Task: estimate the HSE06 result for Ga1 Rh2 Sc4(0001) (R3̄m) (21.8 Å thick film).
Answer: electronic DOS in a window of about ±0.2 eV centered on the Fermi energy 0.392 states/eV per atom

Task: estimate the r2SCAN result for monoclinic fergusonite lutetium niobate(010) (10.8 Å thick film).
Answer: γ_surf 1.35 J m⁻²

Task: estimate the r2SCAN result for As1 Nb1 P1 Ta1(010) (Cm) (6.7 Å thick film).
Answer: E_vac − EF 4.76 eV

Q: What does HISS give for Al substituting for Mg in Hf2 In3 Mg1 (Cmmm) (1 in every 6 substituted)?
A: The electronic DOS in a window of about ±0.4 eV centered on the Fermi energy is 0.295 states/eV per atom.